Task: estimate the DFT (PBEsol) result for Zn3Hg3SeTe5 (space group P3m1) (remark: without LO-TO splitting).
Answer: highest optical phonon frequency at Γ 188 cm⁻¹

Task: estimate the r2SCAN meta-GGA result for the yttrium lutetium aluminum oxide YLu5Al2O2 (space group I4/mmm).
Answer: DOS near EF (about ±0.4 eV) 0.589 states/eV per atom, frequency of the highest optical mode at Γ in the computed cell 434.4 cm⁻¹ and ΔE_mix vs. Pm-3m Y3AlO and Pm-3m Lu3AlO -0.333 meV/atom

Task: estimate the HSE06 hybrid DFT result for Zn2STe (space group P3m1) (under uniaxial strain of +2% in the [11-20] direction).
Answer: a 4.097 angstrom, lattice constant c 13.34 angstrom, crystallographic density Dx 4.909 g/cm3, mean NN distance 2.449 angstrom, shortest Te–neighbor distance in the first coordination shell 2.587 angstrom and first-shell Te bond distance (max.) 2.656 angstrom

Task: estimate the HSE06 hybrid DFT result for VNi2 (space group Cmcm).
Answer: calculated band-gap energy 0.00 eV

Task: estimate the r2SCAN meta-GGA result for Ca2Sn3Zn intermetallic (space group P1).
Answer: DOS near EF (about ±0.4 eV) 0.415 states/eV per atom

Q: What does HISS+SOC give for TiAlC2 (space group P4/mmm) (remark: without LO-TO splitting)?
A: The highest optical phonon frequency at Γ is 631 cm⁻¹.

Task: estimate the GW (G0W0 from PBEsol) result for ScB3N4 (space group P-43m).
Answer: calculated band-gap energy 3.88 eV

Task: estimate the revM11 result for Hg3SSe2 (space group P3m1) (in the unit cell of Cd3SSe2).
Answer: calculated minimum direct band gap 4.057 eV

Q: What does DFT (PBEsol) give for ZrTiSi (space group I4/mmm)?
A: The DOS near EF (about ±0.2 eV) is 0.882 states/eV per atom.

Task: estimate the r2SCAN+D3(BJ) result for AuSn (space group I4/mmm).
Answer: DOS near EF (about ±0.4 eV) 0.438 states/eV per atom

Task: estimate the HSE06 hybrid DFT result for HgCuNaSiSSe3 (space group P1).
Answer: mean atomic volume 24.3 Å^3/atom

Task: estimate the r2SCAN meta-GGA result for the potassium thallium indium fluoride KTlIn2F4 (space group Pm).
Answer: hole effective mass (harmonic mean over directions) 0.328 m_e and frequency of the highest optical mode at Γ in the computed cell 289.6 cm⁻¹